First-principles data

At the r2SCAN+rVV10 level, BaLaCuTe2Se (Cmcm) shows a principal EFG component Vzz at the Ba site of 1.81 ×10²¹ V/m², an asymmetry parameter η of the Ba EFG tensor of 0.82, a magnitude of e²qQ/h at the Ba site of 10.3 MHz, a highest NQR transition frequency for Ba of 5.70 MHz, a principal EFG component Vzz at the La site of -3.90 ×10²¹ V/m² and an asymmetry parameter η of the La EFG tensor of 0.07.
According to DFT (r2SCAN), NaNi4P3 (P4/mmm) has a principal EFG component Vzz at the Na site of -0.25 ×10²¹ V/m², an asymmetry parameter η of the Na EFG tensor of 0.00, a magnitude of e²qQ/h at the Na site of 0.625 MHz, a highest NQR transition frequency for Na of 0.313 MHz, a principal EFG component Vzz at the Ni site of -2.61 ×10²¹ V/m² and an asymmetry parameter η of the Ni EFG tensor of 0.67.
At the DFT (r2SCAN) level, Hf3CoAl3Si2 (P-62m) shows a principal EFG component Vzz at the Si site of -1.75 ×10²¹ V/m² and an asymmetry parameter η of the Si EFG tensor of 0.00.
According to DFT (r2SCAN), BiMnPtO6 (P42nm) has a principal EFG component Vzz at the Bi site of 13.2 ×10²¹ V/m², an asymmetry parameter η of the Bi EFG tensor of 0.99, a magnitude of e²qQ/h at the Bi site of 135 MHz, a highest NQR transition frequency for Bi of 20.6 MHz, a principal EFG component Vzz at the Mn site of 2.99 ×10²¹ V/m² and an asymmetry parameter η of the Mn EFG tensor of 0.72.